Simulation summary

crystal & space group & system & theory & theoretical band gap [eV] \\
\hline
NpCl$_{3}$ (neptunium(III) chloride) & No. 176 & - & HSEsol & 2.93 \\
H$_{2}$InPO$_{5}$ & No. 2 & (100)-oriented surface, thickness t = 10.4 Å & HSE06 & 3.47 \\